DFT results

compound & symmetry & system & method & remark & result \\
\hline
orthorhombic Cu₂TiTe₃ & Imm2 & - & DFT (PBEsol) & - & lowest optical phonon at the zone centre (negative if imaginary) 31.22 cm⁻¹ \\
YSi2 & P6/mmm & +1.2% shear strain between [0001] and [1-100] & DFT (PBEsol) & - & lowest optical phonon at the zone centre (negative if imaginary) 140.0 cm⁻¹ \\
tetragonal V₃Re & P4/mmm & - & r2SCAN meta-GGA & - & lowest optical phonon at the zone centre (negative if imaginary) 153.4 cm⁻¹ \\
tetragonal RbNa₂TeH & P4/mmm & - & DFT (PBEsol) & doubtful: two programs disagree under PBEsol & lowest optical phonon at the zone centre (negative if imaginary) -33.78 cm⁻¹ \\
tetragonal K₂FeGeTe₄ & I-42m & -1% uniaxial strain along [001] & r2SCAN meta-GGA & - & lowest optical phonon at the zone centre (negative if imaginary) -316.2 cm⁻¹ \\
tetragonal Ni₄Zn₃Al & I4/mmm & - & HSE03 & - & lowest optical phonon at the zone centre (negative if imaginary) 156.3 cm⁻¹ \\
rhombohedral Pb₃MoO₆ & R-3 & on the lattice of Ca3MoO6 & HSE06 hybrid DFT & - & lowest optical phonon at the zone centre (negative if imaginary) -69.80 cm⁻¹ \\
YMoPb & P4/nmm & - & DFT (PBEsol) & - & lowest optical phonon at the zone centre (negative if imaginary) -58.08 cm⁻¹ \\
Ta2Ru & P-3m1 & - & r2SCAN meta-GGA & - & lowest optical phonon at the zone centre (negative if imaginary) 134.7 cm⁻¹ \\
cubic indium tantalate & F-43m & - & HSE06 hybrid DFT & - & lowest optical phonon at the zone centre (negative if imaginary) 36.07 cm⁻¹ \\
cubic Co₂FeSi & Fm-3m & -1.2% uniaxial strain along [001] & MACE-MPA-0 (machine-learned potential) & - & lowest optical phonon at the zone centre (negative if imaginary) 204.8 cm⁻¹ \\
tetragonal Tl₂HSCl & P4mm & - & DFT-LDA & - & lowest optical phonon at the zone centre (negative if imaginary) -303.7 cm⁻¹ \\
trigonal TaWSi₂C₄ & P3m1 & - & PET-OMAD-S (machine-learned potential) & - & lowest optical phonon at the zone centre (negative if imaginary) 80.34 cm⁻¹ \\
cubic BaSrAgBi & F-43m & - & PET-OMat-S (machine-learned potential) & - & lowest optical phonon at the zone centre (negative if imaginary) 52.44 cm⁻¹ \\
monoclinic Na₃GaP₂O₈ & C2/m & on the lattice of Na3InP2O8 & DFT (PBEsol) & - & lowest optical phonon at the zone centre (negative if imaginary) 76.79 cm⁻¹; mean electronic relative permittivity 2.797; long-wavelength refractive index (mean over directions) 1.672 \\
rhombohedral Sr₂RuGa & R3m & - & SevenNet-l3i5 (machine-learned potential) & - & lowest optical phonon at the zone centre (negative if imaginary) 61.03 cm⁻¹ \\
Cu2GeO3 & Cc & - & MACE-MPA-0+D3(BJ) (machine-learned potential) & - & lowest optical phonon at the zone centre (negative if imaginary) 57.69 cm⁻¹ \\
tetragonal LuScCu₂O₂Te₂ & P4mm & - & DFT (PBEsol) & - & lowest optical phonon at the zone centre (negative if imaginary) 48.57 cm⁻¹ \\
cubic Ba₂SrWO₆ & Fm-3m & - & PET-OMat-S (machine-learned potential) & - & lowest optical phonon at the zone centre (negative if imaginary) -126.9 cm⁻¹ \\
orthorhombic Ag₂GeTe₂S & Cmc2₁ & at 3 GPa & GAM & - & lowest optical phonon at the zone centre (negative if imaginary) 16.86 cm⁻¹ \\
KIO3 & Pmn21 & - & HSE06 hybrid DFT & - & lowest optical phonon at the zone centre (negative if imaginary) -64.53 cm⁻¹ \\
orthorhombic K₃Na₆As₂P & Immm & - & r2SCAN meta-GGA & - & lowest optical phonon at the zone centre (negative if imaginary) 55.88 cm⁻¹ \\
hexagonal YPt₃B₂ & P6/mmm & - & DFT (PBEsol) & - & lowest optical phonon at the zone centre (negative if imaginary) -72.96 cm⁻¹ \\
rhombohedral Ag₂SnBr₆ & R-3 & at 4 GPa & SevenNet-0+D3(BJ) (machine-learned potential) & - & lowest optical phonon at the zone centre (negative if imaginary) 24.67 cm⁻¹ \\